Relaxed structures from a DFT study of randomly placed Zr atoms on Al sites in CuAl2 (I4/mcm); 6.2 per 100 lattice sites, or 9% of the Al sites

They can include metastable forms, forms that only their symmetry keeps from distorting, and reference structures, such as a clean host or a free molecule. Many lattices were held, and may come from another functional. Learned potentials proposed many of the starting structures, and made any amorphous part.

A periodic cell (127 Al, 70 Cu and 13 Zr atoms), relaxed in PBEsol with the lattice free:
210
Lattice="-11.9776 -5.9655 4.9115 -6.0346 12.0286 -4.9036 -2.9804 -9.0447 -12.3622" pbc="T T T"
Cu -9.054 2.974 -16.028
Al -7.597 -1.445 -14.817
Zr -9.595 0.526 -14.806
Cu -8.976 -3.02 -13.578
Cu -12.071 -0.1 -13.551
Cu -9.068 3.043 -13.596
Al -13.051 -2.111 -12.452
Al -11.058 1.935 -12.472
Al -17.111 -3.958 -12.374
Al -11.04 -4.005 -12.444
Al -9.963 -0.971 -12.41
Al -7.082 3.953 -12.374
Al -3.984 -7.063 -12.323
Zr -9.686 -6.854 -12.286
Al -7.745 -4.795 -12.274
Al -4.95 -3.977 -12.312
Al -6.815 -2.068 -12.254
Al -19.03 -2.043 -12.325
Al -16.048 -0.96 -12.337
Al -14.061 0.917 -12.298
Al -8.104 1.024 -12.336
Al -14.003 -4.983 -12.224
Cu -18.008 -5.949 -11.165
Cu -6.063 0.03 -11.158
Cu -9.136 3.031 -11.16
Cu -5.965 -6.055 -11.057
Cu -12.003 -5.989 -11.095
Cu -15.084 -2.991 -11.125
Cu -8.991 -2.991 -11.131
Cu -12.061 -0.098 -11.107
Cu -8.9 -9.133 -11.024
Zr -12.451 -3.388 -9.971
Al -10.011 1.061 -9.953
Al -5.073 -8.143 -9.882
Al -10.947 -8.048 -9.882
Al -16.864 -7.91 -9.859
Al -14.013 -6.826 -9.882
Al -9.916 -5.085 -9.901
Al -15.983 -5.007 -9.932
Al -3.977 -5.038 -9.852
Al -19.001 -3.897 -9.92
Al -17.112 -2.013 -9.906
Al -4.983 -1.995 -9.928
Al -7.924 -0.962 -9.891
Al -14.162 -0.947 -9.945
Al -16.07 0.939 -9.888
Al -7.069 1.975 -9.925
Al -8.12 5.016 -9.933
Al -10.03 -11.061 -9.848
Al -6.906 -10.127 -9.85
Al -12.877 -9.914 -9.787
Al -8.053 -7.035 -9.82
Al -6.912 -3.902 -9.767
Al -10.463 -1.511 -9.849
Al -13.034 1.972 -9.827
Al -11.141 3.993 -9.819
Cu -14.938 -9.016 -8.682
Cu -11.947 -6.026 -8.675
Cu -18.055 -5.919 -8.692
Cu -15.105 -2.958 -8.718
Cu -9.028 -3.017 -8.655
Cu -12.092 -0.211 -8.663
Cu -18.09 0 -8.664
Cu -5.996 -0.006 -8.69
Cu -15.229 2.947 -8.71
Cu -8.995 2.982 -8.713
Cu -6.071 5.989 -8.662
Cu -12.055 -12.043 -8.632
Cu -8.971 -9.089 -8.596
Cu -6.057 -6.031 -8.649
Al -13.648 -4.618 -7.58
Al -11.031 -3.993 -7.457
Al -17.13 -3.909 -7.476
Al -5.114 -3.922 -7.467
Al -16.023 -0.918 -7.472
Al -3.861 -0.93 -7.466
Al -4.885 1.826 -7.519
Al -7.233 4.007 -7.45
Al -14.077 -11.078 -7.411
Al -11.058 -10.003 -7.442
Al -12.931 -8.065 -7.443
Al -6.94 -8.116 -7.415
Al -10.008 -7.062 -7.401
Al -4.048 -6.986 -7.433
Zr -15.625 -6.592 -7.424
Al -2.103 -5.06 -7.424
Al -8.127 -5.049 -7.43
Al -13.106 -2.061 -7.449
Al -7.013 -1.948 -7.376
Al -14.052 1.005 -7.432
Al -17.208 2.013 -7.444
Zr -11.153 1.992 -7.43
Zr -13.121 4.024 -7.449
Al -10.171 4.837 -7.351
Al -8.041 6.899 -7.426
Al -9.838 -0.77 -7.269
Al -7.843 1.105 -7.273
Cu -15.11 -3.005 -6.255
Cu -12.033 -12.026 -6.206
Cu -9.008 -9.074 -6.194
Cu -14.96 -9.014 -6.193
Cu -12.059 -6.05 -6.208
Cu -6.097 -5.971 -6.219
Cu -9.156 -2.98 -6.203
Cu -3.079 -2.996 -6.178
Cu -12.122 -0.233 -6.168
Cu -18.091 -0.023 -6.227
Cu -5.781 0.079 -6.19
Cu -15.243 2.946 -6.193
Cu -8.925 2.941 -6.083
Cu -6.122 5.968 -6.138
Cu -12.134 6.24 -6.1
Cu -9.096 8.921 -6.119
Al -17.158 -2.076 -5.157
Al -3.974 -5.088 -5.124
Al -7.103 -3.831 -5.065
Al -14.074 -12.958 -5.006
Al -13.025 -10.024 -4.976
Al -11.134 -8.089 -5.035
Al -8.166 -6.944 -5.044
Al -10.03 -5.061 -4.972
Al -15.916 -4.997 -4.993
Zr -12.597 -3.565 -4.982
Al -5.066 -1.974 -5.023
Al -14.179 -0.95 -5.031
Al -16.083 0.964 -5.022
Al -3.68 1.042 -4.958
Al -13.152 1.891 -4.986
Al -19.081 2.014 -4.968
Zr -6.222 2.652 -5.026
Al -14.048 -6.947 -4.912
Al -17.145 3.939 -4.904
Al -4.332 4.713 -4.912
Al -14.105 5.026 -4.908
Al -7.068 7.981 -4.929
Al -10.648 -1.617 -4.778
Zr -7.931 -0.751 -4.842
Al -10.222 1.109 -4.845
Zr -11.176 3.973 -4.808
Al -8.173 4.966 -4.827
Al -10.065 6.846 -4.729
Cu -6.081 -5.805 -3.815
Cu -15.025 -2.926 -3.784
Cu -15.005 -8.988 -3.721
Cu -12.009 -6.062 -3.741
Cu -9.048 -3.089 -3.656
Cu -3.072 -2.986 -3.726
Cu -12.201 -0.026 -3.687
Cu -5.645 0.086 -3.696
Cu -15.089 2.963 -3.737
Cu -6.073 5.903 -3.671
Cu -9.086 8.885 -3.654
Cu -8.883 2.872 -3.638
Cu -3.018 3.111 -3.641
Cu -12.187 6.149 -3.577
Al -12.996 -8.047 -2.484
Al -9.999 -7.056 -2.532
Al -8.126 -5.111 -2.477
Al -13.88 -4.864 -2.502
Al -4.526 -4.538 -2.496
Al -11.054 -4.06 -2.467
Zr -6.445 -2.539 -2.46
Al -16.678 -1.607 -2.538
Al -9.61 -0.811 -2.459
Zr -14.731 0.374 -2.47
Al -7.659 1.035 -2.516
Al -1.989 1.051 -2.493
Al -17.186 2.126 -2.534
Al -13.064 3.983 -2.472
Al -16.039 5.05 -2.504
Al -12.884 -2.06 -2.441
Al -1.06 -2.031 -2.447
Al -3.809 -0.964 -2.368
Al -4.946 2.053 -2.351
Al -11.101 2.175 -2.439
Al -6.926 3.909 -2.376
Al -10.089 5.015 -2.369
Al -8.105 6.897 -2.409
Al -14.19 7.019 -2.39
Al -11.169 8.097 -2.374
Al -3.786 5.094 -2.299
Cu -11.948 -6.091 -1.26
Cu -14.966 -2.862 -1.269
Cu -11.88 0.115 -1.342
Cu -15.089 3.085 -1.31
Cu -9.047 -3.054 -1.213
Cu -5.828 -0.071 -1.195
Cu -9.022 3.019 -1.223
Cu -2.965 3.015 -1.157
Cu -12.145 6.033 -1.178
Al -13.067 2.027 -0.21
Al -10.662 -1.568 -0.075
Al -7.841 -1.014 -0.078
Al -16.075 1.268 -0.086
Al -17.105 4.03 -0.061
Al -13.972 -6.953 -0.029
Al -9.95 -5.111 0.045
Al -13.736 -0.894 0.015
Al -9.796 1.04 -0.006
Al -7.085 -3.885 0.122
Zr -12.584 -3.668 0.072
Al -5.024 -2.087 0.091
Al -2.038 -1.099 0.092
Al -3.886 0.905 0.095
Cu -11.986 -6.055 1.235
Cu -11.879 0.187 1.224
Cu -9.131 -2.947 1.278
Al -11.072 -4.017 2.54
Al -12.884 -1.974 2.489
Cu -12.054 -6.009 3.705

A periodic cell (127 Al, 70 Cu and 13 Zr atoms), relaxed in PBEsol with the lattice free:
210
Lattice="-3.0368 -3.0698 -12.3058 -3.0701 -15.1261 2.414 -14.9299 2.9448 2.4299" pbc="T T T"
Cu -5.912 -5.995 -11.097
Cu -8.975 -3.178 -11.062
Cu -2.991 -3.076 -11.046
Al -5.197 -14.138 -9.866
Al -10.026 -11.289 -9.852
Al -4.558 -10.631 -9.941
Al -7.138 -10.007 -9.86
Al -5.182 -8.009 -9.859
Al -10.796 -7.943 -9.944
Zr -8.124 -6.907 -9.871
Al -3.941 -5.053 -9.858
Al -13.149 -4.394 -9.856
Al -14.049 -1.052 -9.876
Al -7.03 -16.112 -9.75
Al -8.1 -13.175 -9.823
Al -10.197 -5 -9.85
Al -6.93 -4.049 -9.826
Zr -11.268 -2.26 -9.84
Al -5.037 -2.11 -9.805
Cu -9.192 -15.266 -8.658
Cu -6.067 -12.035 -8.659
Cu -15.082 -9.06 -8.667
Cu -17.997 -6.153 -8.711
Cu -14.94 -3.153 -8.656
Cu -12.037 -12.324 -8.606
Cu -9.119 -9.235 -8.617
Cu -12.032 -6.224 -8.596
Cu -5.864 -5.995 -8.562
Cu -8.968 -3.195 -8.597
Cu -2.955 -3.101 -8.585
Al -17.056 -4.084 -7.582
Al -18.962 -14.272 -7.47
Zr -17.54 -9.688 -7.468
Al -15.871 -1.065 -7.464
Al -11.228 -16.273 -7.404
Zr -6.916 -14.371 -7.409
Al -13.113 -14.33 -7.44
Al -9.982 -13.212 -7.437
Al -16.043 -12.99 -7.439
Al -8.113 -11.267 -7.392
Al -14.1 -11.112 -7.441
Al -11.112 -10.201 -7.359
Al -7.006 -8.021 -7.406
Al -4.021 -7.174 -7.421
Al -15.939 -7.063 -7.421
Al -9.833 -7.059 -7.401
Al -14.027 -5.183 -7.377
Al -7.896 -5.143 -7.356
Al -11.038 -3.993 -7.375
Al -5.042 -3.93 -7.39
Al -12.922 -2.06 -7.393
Al -6.986 -2.087 -7.405
Al -10.007 -1.07 -7.433
Al -5.194 -10.035 -7.314
Al -13.014 -8.205 -7.314
Cu -18.045 -6.206 -6.283
Cu -14.94 -3.062 -6.254
Cu -9.212 -15.235 -6.205
Cu -15.153 -15.071 -6.201
Cu -12.095 -12.266 -6.201
Cu -18.103 -12.166 -6.217
Cu -6.058 -12.102 -6.166
Cu -9.06 -9.177 -6.176
Cu -15.071 -9.121 -6.214
Cu -11.85 -6.081 -6.22
Cu -8.902 -3.097 -6.19
Cu -3.024 -2.913 -6.206
Cu -11.994 -0.036 -6.156
Cu -5.827 -6.019 -6.098
Al -16.115 -11.094 -5.1
Al -11.132 -8.201 -5.053
Al -9.797 -5.172 -5.069
Al -16.305 -4.894 -5.136
Al -7.102 -16.096 -4.987
Al -5.174 -14.186 -4.977
Al -17.06 -14.142 -4.982
Al -19.837 -13.432 -4.968
Al -14.197 -13.065 -4.981
Al -8.111 -13.134 -5.011
Al -3.998 -11.308 -5.009
Al -10.035 -11.239 -4.958
Al -19.015 -10.146 -4.97
Al -13.067 -10.081 -4.997
Al -17.063 -8.272 -4.967
Al -5.093 -8.287 -4.988
Al -7.876 -7.127 -4.974
Al -12.856 -4.06 -5.013
Al -17.039 -2.239 -5.015
Al -10.954 -2.128 -5.004
Al -8.008 -1.034 -4.994
Al -11.167 -14.257 -4.931
Al -7.023 -10.113 -4.947
Zr -14.247 -6.767 -4.935
Al -4.012 -4.746 -4.896
Al -13.958 -1.119 -4.939
Al -15.856 0.824 -4.932
Al -4.968 -1.904 -4.772
Al -6.87 -4.034 -4.749
Cu -9.088 -15.135 -3.76
Cu -18.043 -12.193 -3.76
Cu -12.112 -12.131 -3.765
Cu -18.019 -6.351 -3.812
Cu -14.911 -3.226 -3.818
Cu -9.004 -3.134 -3.751
Cu -6.046 -12.132 -3.716
Cu -3.047 -9.415 -3.74
Cu -15.052 -9.159 -3.739
Cu -9.022 -9.115 -3.749
Cu -11.83 -6.065 -3.743
Cu -5.728 -6.131 -3.698
Cu -2.891 -2.828 -3.721
Cu -11.892 -0.197 -3.707
Al -12.98 -14.262 -2.655
Al -5.167 -16 -2.585
Al -7.081 -14.095 -2.568
Al -3.939 -13.121 -2.645
Al -10.028 -13.039 -2.588
Al -14.152 -11.232 -2.595
Al -13.015 -8.128 -2.576
Al -16.24 -1.464 -2.562
Al -8.042 -11.151 -2.52
Al -16.957 -10.251 -2.493
Al -11.098 -10.178 -2.521
Al -5.065 -10.166 -2.458
Al -6.92 -8.209 -2.517
Al -4.032 -7.488 -2.498
Al -15.913 -7.1 -2.485
Zr -8.361 -5.567 -2.529
Al -13.97 -5.152 -2.481
Zr -17.305 -4.102 -2.543
Al -10.99 -4.052 -2.475
Al -12.911 -2.209 -2.506
Zr -6.917 -1.988 -2.492
Al -9.832 -1.117 -2.508
Zr -14.299 0.501 -2.465
Al -16.037 -13.224 -2.44
Al -10.376 -7.558 -2.434
Zr -2.338 -5.212 -2.445
Al -4.966 -3.961 -2.422
Zr -3.513 -0.412 -2.432
Cu -9.034 -14.95 -1.311
Cu -18.083 -12.24 -1.338
Cu -12.093 -12.177 -1.306
Cu -6.034 -12.155 -1.272
Cu -2.993 -9.319 -1.266
Cu -9.008 -9.189 -1.265
Cu -14.89 -9.118 -1.297
Cu -5.893 -6.197 -1.286
Cu -11.965 -6.119 -1.276
Cu -14.919 -3.178 -1.309
Cu -9.012 -3.136 -1.213
Cu -2.948 -2.877 -1.225
Cu -11.893 -0.201 -1.197
Cu -5.949 0.129 -1.176
Al -2.149 -7.038 -0.214
Al -6.863 -4.032 -0.209
Al -13.782 -13.564 -0.057
Zr -15.695 -11.491 -0.089
Al -12.927 -10.062 -0.073
Al -16.895 -8.36 -0.084
Al -15.998 -5.171 -0.111
Al -12.952 -4.117 -0.063
Al -5.009 -2.032 -0.108
Al -12.961 1.9 -0.087
Al -11.033 -14.179 -0.042
Al -4.562 -13.647 -0.001
Al -8.142 -12.982 -0.03
Al -10.093 -11.149 -0.007
Al -7.022 -10.161 -0.032
Al -5.111 -8.261 -0.005
Al -13.98 -7.083 -0.037
Al -8.019 -7.147 -0.012
Al -9.88 -5.21 -0.002
Al -3.928 -4.965 -0.004
Al -11.053 -2.242 -0.019
Al -14.029 -1.145 -0.027
Al -8.009 -0.952 -0.003
Al -4.03 -11.076 0.06
Al -2.001 -0.9 0.075
Al -15.84 0.872 0.052
Al -9.909 0.95 0.076
Al -11.031 -8.164 0.156
Cu -5.985 -6.125 1.125
Cu -18.087 -12.223 1.178
Cu -6.065 -12.164 1.207
Cu -12.123 -12.137 1.169
Cu -8.99 -9.184 1.195
Cu -14.887 -9.118 1.206
Cu -3.047 -9.026 1.16
Cu -11.96 -6.065 1.16
Cu -14.938 -3.139 1.171
Cu -8.995 -3.106 1.173
Cu -11.962 -0.102 1.201
Al -16.896 -10.173 2.345
Al -15.901 -7.099 2.324
Al -14.025 -5.142 2.324
Al -15.872 -1.044 2.349
Al -14.159 -11.179 2.443
Al -8.123 -11.229 2.401
Al -11.072 -9.996 2.426
Al -10.992 -4.073 2.409
Al -12.923 -2.151 2.392
Al -13.944 0.904 2.436
Al -7.044 -14.157 2.499
Al -10.101 -13.09 2.49
Al -12.973 -8.022 2.513
Zr -9.704 -6.855 2.525
Cu -12.134 -11.974 3.61
Cu -17.99 -12.17 3.689
Cu -15.076 -9.102 3.661

A periodic cell (127 Al, 70 Cu and 13 Zr atoms), relaxed in PBEsol with the lattice free:
210
Lattice="11.9436 -6.0629 -0.0109 -2.9941 -9.09 12.2036 -3.0064 -9.1557 -12.2556" pbc="T T T"
Cu -2.967 -9.161 -11.065
Al -0.869 -10.036 -10.096
Al 1.991 -11.161 -9.916
Al 6.917 -14.3 -9.793
Al 3.849 -13.072 -9.721
Cu 2.94 -15.179 -8.679
Cu -0.092 -12.151 -8.691
Cu 5.972 -12.215 -8.646
Cu -2.954 -9.167 -8.646
Cu 3.056 -9.142 -8.619
Al -0.927 -14.281 -7.48
Al 1.969 -13.144 -7.471
Al 6.916 -16.144 -7.37
Al 5.009 -14.278 -7.439
Al 7.961 -13.203 -7.412
Zr -3.198 -12.43 -7.396
Al 3.965 -11.229 -7.402
Al -1.257 -10.406 -7.441
Al 1.27 -10.265 -7.42
Al 6.933 -10.186 -7.394
Al -1.071 -7.865 -7.417
Cu 2.975 -15.169 -6.301
Cu 6.059 -18.272 -6.177
Cu -0.043 -12.207 -6.238
Cu 5.943 -12.237 -6.204
Cu -2.977 -9.142 -6.193
Cu 3.023 -9.191 -6.13
Cu -0.057 -6.091 -6.092
Al 6.96 -20.31 -5.088
Al 3.892 -13.174 -5.061
Al 1.889 -16.997 -4.967
Al 4.998 -16.272 -5.003
Al -0.884 -16.186 -5.004
Al 1.009 -14.145 -4.975
Al 5.028 -10.159 -4.985
Zr 0.294 -8.822 -4.998
Al 3.76 -7.015 -4.96
Al -0.969 -3.983 -4.967
Al 7.83 -17.184 -4.884
Al 6.928 -14.244 -4.936
Al -1.998 -13.319 -4.859
Al 2.083 -11.219 -4.854
Al 7.868 -11.16 -4.866
Al -1.62 -10.797 -4.933
Al 6.865 -8.18 -4.937
Al -2.2 -7.023 -4.94
Cu 3.064 -15.175 -3.854
Cu 8.923 -9.029 -3.784
Cu 6.034 -18.201 -3.688
Cu -2.837 -15.297 -3.729
Cu 5.789 -12.251 -3.748
Cu 0.023 -12.089 -3.733
Cu -2.939 -9.117 -3.704
Cu 3.016 -9.089 -3.735
Cu -0.281 -6.055 -3.695
Al 1.964 -19.539 -2.579
Zr -5.163 -16.14 -2.556
Al 4.87 -20.083 -2.528
Zr 3.747 -17.352 -2.465
Al -1.991 -17.252 -2.454
Al 5.034 -14.327 -2.524
Al -4.194 -13.539 -2.533
Zr 2.216 -13.125 -2.458
Al 9.924 -10.834 -2.49
Zr 6.618 -9.878 -2.542
Al 7.974 -7.071 -2.53
Zr 1.938 -6.935 -2.517
Al 4.012 -4.958 -2.478
Al 0.876 -4.003 -2.474
Al 6.925 -16.114 -2.383
Al 0.996 -16.026 -2.447
Al -0.831 -14.139 -2.437
Zr 8.076 -12.956 -2.42
Al 3.949 -10.958 -2.429
Al 1.068 -10.115 -2.392
Al -0.952 -8.184 -2.366
Al 10.899 -8.107 -2.412
Al 4.739 -7.789 -2.448
Zr -2.385 -11.498 -2.327
Cu 3.082 -21.438 -1.291
Cu 0.131 -18.184 -1.312
Cu 2.992 -2.936 -1.282
Cu 6.112 -18.215 -1.201
Cu -2.834 -15.191 -1.241
Cu 5.703 -12.223 -1.228
Cu 0.001 -12.132 -1.183
Cu 8.872 -9.029 -1.236
Cu -0.268 -6.029 -1.197
Cu 6.037 -6.005 -1.225
Cu 2.993 -15.293 -1.099
Cu -2.963 -9.129 -1.148
Cu 3.049 -8.989 -1.137
Al 5.107 -22.301 -0.072
Al 6.972 -20.395 -0.053
Al 0.957 -20.229 -0.067
Al -1.991 -19.154 -0.114
Al 3.985 -19.229 -0.054
Al -3.925 -17.232 -0.089
Al 7.789 -11.138 -0.055
Al 1.889 -5.041 -0.083
Al 0.908 -2.089 -0.064
Al -0.838 -16.124 -0.003
Al 6.896 -14.232 0.007
Al -0.955 -10.156 0.037
Al 0.899 -8.151 0.02
Al 6.851 -8.187 0.027
Al 3.811 -6.888 0.007
Zr 9.482 -6.592 -0.006
Al 7.542 -4.58 0.036
Al -1.029 -3.928 0.009
Al 4.972 -3.898 -0.044
Al 2.106 -17.307 0.068
Al 8.054 -17.247 0.111
Al 5.045 -16.25 0.06
Al 1.031 -14.135 0.069
Al 4.035 -13.485 0.078
Al -1.994 -13.132 0.059
Zr 2.262 -11.306 0.061
Al 5.03 -10.098 0.094
Al -2.23 -7.003 0.078
Cu 3.041 -21.283 1.145
Cu 0.044 -18.234 1.143
Cu 2.971 -3.023 1.132
Cu 6.012 -18.328 1.201
Cu -2.928 -15.182 1.186
Cu 5.839 -12.287 1.242
Cu 8.949 -9.102 1.185
Cu -0.139 -6.065 1.215
Cu 5.929 -6.018 1.175
Cu 2.967 -15.314 1.349
Cu 8.937 -15.163 1.281
Cu -0.019 -12.163 1.324
Cu 2.987 -8.991 1.293
Al -4.968 -16.204 2.312
Al 10.967 -8.071 2.265
Al 0.913 -4.011 2.282
Al 5.054 -20.358 2.378
Al 2.08 -19.218 2.37
Al -1.948 -17.2 2.367
Al 0.922 -16.175 2.442
Al 6.923 -16.225 2.426
Al -3.889 -13.142 2.393
Al -0.952 -8.136 2.434
Al 4.952 -7.992 2.394
Al 7.961 -7.108 2.449
Al 1.955 -7.022 2.439
Al 3.875 -5.06 2.378
Al 3.99 -17.301 2.478
Al 5.001 -14.391 2.513
Al -0.922 -14.217 2.463
Al 2.068 -13.132 2.502
Al 7.957 -13.072 2.485
Al -2.016 -11.155 2.503
Al 3.927 -11.156 2.501
Al 0.974 -10.095 2.461
Al 9.896 -11.045 2.565
Zr 6.859 -10.106 2.56
Cu 5.997 -18.303 3.62
Cu -2.963 -15.148 3.612
Cu -0.037 -6.014 3.65
Cu 2.919 -15.233 3.736
Cu 5.863 -12.35 3.694
Cu 0.011 -12.173 3.728
Cu -2.989 -9.117 3.673
Cu 2.998 -9.07 3.705
Cu 9.089 -9.029 3.694
Al 6.891 -20.306 4.825
Al 8.027 -17.29 4.817
Al 6.939 -8.145 4.837
Al 3.922 -6.982 4.846
Al 2.026 -17.31 4.885
Al 4.969 -16.262 4.888
Al 0.833 -14.311 4.912
Al 6.903 -14.348 4.883
Al -2.03 -13.168 4.911
Al 3.866 -13.219 4.924
Al 2.046 -11.156 4.918
Al 8.105 -11.239 4.916
Al 5.023 -10.179 4.853
Al -0.904 -10.086 4.896
Al 0.957 -8.11 4.876
Al -1.965 -7.097 4.868
Al -1.107 -16.327 4.977
Cu 5.948 -18.288 6.028
Cu 2.899 -15.252 6.128
Cu 5.971 -12.338 6.071
Cu 0.003 -12.18 6.117
Cu -2.951 -9.168 6.058
Cu 3.09 -9.122 6.098
Cu 0.058 -6.038 6.065
Al 6.981 -16.231 7.205
Al 8.081 -13.128 7.215
Zr 6.71 -9.98 7.234
Al 5.034 -14.345 7.296
Al -1.082 -14.178 7.347
Al 2.033 -13.103 7.274
Al 3.957 -11.259 7.255
Al -2.038 -11.227 7.284
Al 1.019 -10.062 7.273
Al -0.898 -8.152 7.274
Cu 2.988 -15.13 8.514
Cu 6.037 -12.35 8.505
Cu 0.011 -12.046 8.512
Cu -2.983 -9.225 8.45
Cu 3.051 -9.031 8.528
Al 3.943 -13.095 9.625
Al 6.956 -14.34 9.65
Al 2.074 -11.096 9.699
Al -0.951 -9.991 9.716
Cu -2.99 -9.204 10.966
